Calculated properties

DFT (r2SCAN) gives Al substituting for Zn in SrAu2ZnSn (I-4m2) (1 in 5) a density of states within about 0.4 eV of the Fermi level of 0.422 states/eV per atom.
r²SCAN+D3(BJ)-ATM gives the (101) tetragonal Ca3Ga2O6 surface (I4/mmm) (thickness t = 3.7 Å) an ionization energy of 5.8 eV.
hybrid DFT (HSE06) predicts that trigonal C5Si2TiW2 (P3m1) has a density of states within about 0.4 eV of the Fermi level of 0.312 states/eV per atom.
MGGAC gives the (100) tetragonal PtSi2Ti2 surface (P4/mbm) (thickness t = 6.2 Å) (remark: doubtful: so small a gap may close between the k-points) a calculated band gap of 0.0 eV.
HSE12s gives Cs2Pb2I3Br3 (Pmc21) (remark: doubtful: it includes the strain energy of another functional's geometry) an energy of mixing from CsPbBr3 and CsPbI3 in the Pnma structure of 11.28 meV/atom.
HSE03 predicts that the (010) surface of B4P2AsSb (Cm) (6.7 Å film) has an ionization energy of 5.7 eV.
DFT-PBEsol gives neutral antisite Ag on the Pd sublattice (Ag_Pd) in tetragonal AgPd2Zn (P4/mmm) (relative to the pure elements, supercell of 32 atoms) a formation energy of 0.5 eV.
DFT-PBEsol predicts that the (100) tetragonal GeHfSe surface (P4/nmm) (thickness t = 3.7 Å) has a surface energy of 1.0 J/m².
DFT (r2SCAN) predicts that monoclinic As4Co4Fe2MnTa (Pm) has a mean distance from Mn to its 15 nearest neighbours of 2.844 Å and a mean distance from Ta to its 15 nearest neighbours of 2.853 Å.
hybrid DFT (HSE06) predicts that a W atom occupying a Nb lattice site (W_Nb) in cubic AlNbV2 (Fm-3m) (1 of 8 replaced) has a net spin moment of the cell of 1 μB and a largest spin moment on one atom of 2.341 μB.
DFT-PBEsol gives the (100) surface of AcOBr (P4/nmm) (4.3 Å film) an electron affinity of 2.4 eV.
RS-DDH gives tetragonal MgTe (P42/mnm) a calculated widest gap near the Fermi level of 3.735 eV and a calculated gap between filled and empty levels of 3.735 eV. Experimentally, MgTe (phase not stated) has a band gap of 3.5 eV (approximate).
r²SCAN+D3(BJ) predicts that monoclinic HfSe2TaTe2 (C2/m) has a density of states within about 0.4 eV of the Fermi level of 0.438 states/eV per atom.
r²SCAN-L predicts that neutral antisite Si on the Zn sublattice (Si_Zn) in tetragonal AgCaSi2Zn (I-4m2) (relative to the pure elements, supercell of 25 atoms) (remark: doubtful: it includes the strain energy of another functional's geometry) has a formation energy of 1.3 eV.
hybrid DFT (HSE06) gives an Y atom occupying a Sc lattice site (Y_Sc) (5-fold site) in monoclinic AlO6Sc3 (C2/m) (1 of 12 replaced) a calculated widest gap near the Fermi level of 5.096 eV and a calculated gap between filled and empty levels of 5.096 eV.
DFT (LDA) predicts that neutral antisite Sc on the Zr sublattice (Sc_Zr) in tetragonal SScZr (P4/nmm) (relative to the pure elements, supercell of 24 atoms) (remark: doubtful: it includes the strain energy of another functional's geometry) has a formation energy of -0.2 eV.
hybrid DFT (HSE06) predicts that a (10-10) film of Ca2Pd4InSn (about 8 Å thick) has a work function of 3.4 eV.
rVV10 gives a sheet of NbTe2 (P-6m2) (1 layer) a density of states within about 0.2 eV of the Fermi level of 1.089 states/eV per atom.
DFT (r2SCAN) gives a neutral Nb vacancy defect (Vac_Nb) in tetragonal AlNb2 (I4/mcm) (calculated in a cell of 24 atoms) a density of states within about 0.4 eV of the Fermi level of 0.700 states/eV per atom.
DFT-PBEsol gives a vanadium atom occupying a Ti lattice site (next to 6 Al and 8 Ti) in rhombohedral Al2Ti3 (R-3m) (1 of 21 replaced) a substitution energy of 0.6 eV.
DFT-PBEsol predicts that the (010) orthorhombic Ca3Ga2Ge2 surface (Immm) (thickness t = 11.1 Å) has a surface energy of 1.0 J/m².
DFT (LDA) predicts that a free-standing 2D crystal of monoclinic S2Se4Zr3 (C2/m) (2-layer slab) has an electron affinity of 5.5 eV.
DFT (r2SCAN) predicts that the (001) surface of WGe2 (Pnma) (4.3 Å film) has a work function of 4.8 eV.
rMS-RPBEl predicts that Bi substituting for Ge in Fe3Ge (Fm-3m) (1 in 8) has a density of states within about 0.4 eV of the Fermi level of 0.810 states/eV per atom, a spin polarisation near the Fermi level of -25.63 %, a net spin moment of the cell of 48.06 μB and a largest spin moment on one atom of 2.554 μB.